r²SCAN+rVV10 gives RbScSn₂O₆ (C2/m) a total magnetic moment per atom of 0.00 μB per atom.

r2SCAN predicts that Rb₂PdO₂ (Immm) has a total magnetic moment per atom of 0.00 μB per atom.

PBEsol predicts that RaNH (I4mm) has a total magnetic moment per atom of 0.00 μB per atom.

r2SCAN gives Zr₃InN (Pm-3m) a total magnetic moment per atom of 0.00 μB per atom.

r2SCAN predicts that OsP (Pnma) has a total magnetic moment per atom of 0.00 μB per atom.

r2SCAN predicts that NaSbO₂ (Cc) has a total magnetic moment per atom of 0.00 μB per atom.

r²SCAN+rVV10 gives Na₂ZnBr₄ (I-42m) a total magnetic moment per atom of 0.00 μB per atom.

r²SCAN+D4 predicts that Zr₅Te₂ (I4/mmm) has a total magnetic moment per atom of 0.00 μB per atom.

r2SCAN gives Ba₃SrSn₃Si (Pmn2₁) a total magnetic moment per atom of 0.00 μB per atom.

r²SCAN+rVV10 gives LaPS₄ (Pnnm) a total magnetic moment per atom of 0.00 μB per atom.

r2SCAN predicts that AlB2-type YbSi₂ has a total magnetic moment per atom of 0.00 μB per atom.

r²SCAN+D4 gives TiO(SO₄) (Cmc2₁) a total magnetic moment per atom of 0.00 μB per atom.